Compound & System & Functional & Remark & Backward barrier [eV] \\
\hline
Si₂N₂O layer on Si(001) & Si dangling bond (backed by three Si, a centre of the Pb family) near the interface, 0.8 Å into the Si from interface 1, total charge 0, reaction: Si• + HF → Si-F + H & RPBE & one path at one site in one model; the released atom ends up bonded, not free; an end point may not be fully relaxed; not checked against measurements & 1.53 \\
O vacancy in the vicinity of the a-In₂O₃/a-HfO₂ interface & 1.6 Å into the amorphous In2O3 from interface 2, total charge 0, reaction: the O vacancy + H2 → 2 H on its cations & HISS & one path at one site in one model; may include a change elsewhere in the stack; not checked against measurements & 1.08 \\